First-principles data

NaCl-type indium arsenide, on the lattice of InP by LDA → DOS within ~0.2 eV of EF 0.470 states/eV per atom, average Fermi velocity 9.485 10⁵ m/s
ordered In1.5Al0.5NAs (space group #8) by r²SCAN → lowest Γ-point phonon frequency excluding acoustic modes (imaginary reported as negative) 44.02 cm⁻¹